First-principles data

YCo2ZnGe2 (space group P-3m1); r²SCAN; quadrupole coupling size (Ge) 5.51 MHz; highest NQR line (Ge) 0.913 MHz